Computed values

According to PET-OMAD-S (machine-learned potential), Sr2Cu2O5 (space group Pbam, #55) (-1.2% uniaxial deformation along [100]) has a V/N of 12 A^3/atom.